IrO3 (space group R-3c, #167), (11-20) face, t_film = 7.2 Å; r2SCAN; electronic density of states near the Fermi level (within about 0.2 eV): 0.492 states/eV per atom
Y6Rh5Ga (space group Immm, #71), (001) face, t_film = 7.2 Å; HSE06; electronic density of states near the Fermi level (within about 0.2 eV): 0.592 states/eV per atom
CaLaIrCu (space group Amm2, #38), (110) face, t_film = 8.6 Å; r2SCAN; electronic density of states near the Fermi level (within about 0.2 eV): 0.519 states/eV per atom
CrFeSb4 (space group P2/m), (110) surface, 5.5 Å film; r2SCAN; electronic density of states near the Fermi level (within about 0.2 eV): 0.353 states/eV per atom; spin polarization near EF: -53.54 %; maximum site-projected spin moment: 2.543 μB
NiCu8Ga6 (space group R-3, #148), (10-11) face, t_film = 11.0 Å; HSE06; electronic density of states near the Fermi level (within about 0.2 eV): 0.265 states/eV per atom
Ca2Mg3La (space group P4/mmm, #123); MS-PBEl; electronic density of states near the Fermi level (within about 0.2 eV): 0.951 states/eV per atom
Y3AuZn2 (space group P4/mmm), (110) surface, 10.0 Å film; WC; electronic density of states near the Fermi level (within about 0.2 eV): 0.878 states/eV per atom
Sc2Te (space group C2/m, #12), (100) face, t_film = 22.5 Å; HSE12s; electronic density of states near the Fermi level (within about 0.2 eV): 0.606 states/eV per atom